First-principles data

## reaction Ir(C2H4)2(acac)* → Ir(C2H4)(acac)* + C2H4* on Ir(111) precovered with 7.4 Si per nm², 1.61 nm² cell, acac: acetylacetonate
RPBE//rev-vdW-DF2 results
remark: the surface itself rearranges
activation barrier relative to the adsorbed reactant: 0.91 eV
TS energy vs. gas-phase reactant: -0.24 eV

## ordered In0.25Al0.75P (P-43m, cubic), yttrium-for-aluminum substitution, atomically ordered alloy
DD-RSH-CAM results
d_NN(Y–P) at q = 0: 2.66 Å
displacement of Y from the lattice site in charge state 0: 0.03 Å

## polar orthorhombic (Pca21) ZrO2 with Sr on 3.12% of the cation sites and Mo on 3.12% of the cation sites, σ = 0, one Zr30SrMoO64 SQS supercell, coherent polarization reversal with polar/spacer layer exchange
PBEsol results
remark: not checked against measurements
transition-state energy for polarization switching, relative to the initial polar state: 28.1 meV per formula unit
end-point energy difference of the switching path (final minus initial) at fixed dopant arrangement: 0.7 meV per formula unit
spontaneous polarization P_s (half the switched charge along c): 52.7 μC cm⁻²

## uncovered Cu(100) substrate, one impact of a neutral 50 eV Ar atom, projectile launched perpendicular to the surface, aimed to miss one top-layer copper atom by 0.95 Å and another by 1.75 Å, 0 K target, depths taken from the highest host atom, negative above it
r²SCAN molecular dynamics results
remark: one trajectory, not a mean
instantaneous projectile kinetic energy (t = 0.8 fs): 50.03 eV
instantaneous projectile kinetic energy (t = 5 fs): 50.00 eV
instantaneous projectile kinetic energy (t = 9.2 fs): 49.78 eV
instantaneous projectile kinetic energy (t = 13.4 fs): 48.74 eV
instantaneous projectile kinetic energy (t = 17.7 fs): 42.43 eV
instantaneous projectile kinetic energy (t = 21.7 fs): 25.67 eV

## Ru(0001) with a quarter monolayer of atomic oxygen adsorbed at hcp hollows in a (2×2) arrangement, N atom (in C8H20N2Si; bonded to H, C and Si, and to Ru of the surface) of reacted SiH2(NHtBu)2 (split into C8H20N2Si (on O and Ru) and 2 × H (on Ru)), θ = 0.57 nm⁻²
RPBE ΔSCF on r²SCAN+rVV10 geometries results
remark: not checked against measurements; other products may be lower
core-level N 1s binding-energy shift (relative to N bonded to H, C and Si in gaseous SiH2(NHtBu)2, after adding the adsorbate-free surface's work function): -0.13 eV

## NbC (Fm-3m, cubic), stretched along [100], otherwise unconstrained
PBEsol results
remark: past the first instability in r2SCAN
σ_true (tension, ε = 7.5%): 33.7 GPa
σ_true (tension, ε = 10%): 38.9 GPa
σ_true (tension, ε = 12.5%): 41.9 GPa
σ_true (tension, ε = 15%): 43.1 GPa
σ_true (tension, ε = 17.5%): 43.1 GPa
σ_true (tension, ε = 20%): 42.2 GPa

## amorphous In-Ga-Zn oxide (In:Ga:Zn = 3:2:1), 12 Zn atoms, defect-free, quenched sample 7
r²SCAN results
remark: such values missed their lab check; a learned potential made the glass
mean absolute ⁶⁷Zn quadrupolar coupling constant C_Q over all sites: 21.2 MHz
⟨abs(C_Q)⟩ of ⁶⁷Zn over the 10 sites with 4 Zn–O bonds each: 21.4 MHz

## wurtzite AlN (P63mc, hexagonal), nitrogen–zirconium complex (N_i–Zr_Al), charge +1, spin 1/2, about C1 symmetry, nucleus: Al with 4 N at 1.79 to 1.86 Å, 1.79 Å from the atom with the most spin
r²SCAN on HSE06 geometries results
remark: the isotropic part lacks core polarization
isotropic hyperfine parameter a for ²⁷Al: -15.0 MHz
axial part b of the aluminum-27 hyperfine interaction (A∥ = A_iso + 2b): 1.18 MHz